Simulation summary

Formula  Space group  Case  Method  Remark  Surface formation energy [J/m2]
(0001)-oriented ordered Na0.5Li0.5ScTe2 surface  P-3m1  -  r²SCAN+rVV10  -  0.47
half-Heusler HfPtGe  F-43m  (100) surface  r2SCAN  -  2.10
(111)-oriented OsGe surface  P2_13  -  r2SCAN  may be polar  1.89
(110)-oriented CaReO4 surface  Cmcm  -  r2SCAN  -  0.77
(012)-oriented K2PbSnBr2Cl4 surface  P2_1/c  -  r²SCAN+rVV10  -  0.25
(041)-oriented Zn2AlSiPSe4 surface  C222  -  r2SCAN  -  0.63
(111)-oriented Y2Ni2O7 surface  Fd-3m  treated as non-magnetic  r2SCAN  may be polar  1.41
(311)-oriented K3Ge13Si4 surface  Fd-3m  -  r2SCAN  -  0.44
Cd6ZnSb2Te4  C2/c  (11-1) surface  r²SCAN+rVV10  perhaps lowered by a distortion  0.43
(11-1)-oriented VNi5 surface  P2/m  -  r2SCAN  -  2.19
(110)-oriented LiCuI2 surface  I-42d  -  r²SCAN+rVV10  -  0.24
YInS2  R-3m  (0001) surface  r²SCAN+rVV10  -  0.21
(100)-oriented Sc3TiRh4SbTe3 surface  P-43m  -  r²SCAN+rVV10  may be polar  1.59
(010)-oriented Cu5Nb4O12 surface  C2/m  -  r2SCAN  -  0.82
(211)-oriented Ga3Al4SbAs6 surface  C2  -  r2SCAN  -  0.76
Ni2ZnGa  Fm-3m  (331) surface, no spin  r2SCAN  -  1.67
(100)-oriented Mg2HfTe4 surface  P4_122  -  r²SCAN+rVV10  -  0.52
(100)-oriented TiO(NO3)2 surface  Cmc2_1  -  r²SCAN+U+rVV10  -  0.16
(001)-oriented Ti2ZnN surface  Cmcm  -  r2SCAN  -  1.80
elpasolite Cs2NaScBr6  Fm-3m  (100) surface  r²SCAN+rVV10  -  0.29
(10-11)-oriented SrLa2Al3O9 surface  P-3m1  -  r2SCAN  -  1.26
Cs3Ir6Ge5Si  Imm2  (001) surface  r2SCAN  -  0.33
VO2F  P21/c  (100) surface  r²SCAN+rVV10  -  0.29
(11-20)-oriented C40 CrSi2 surface  P6_222  treated as non-magnetic  r2SCAN  -  2.26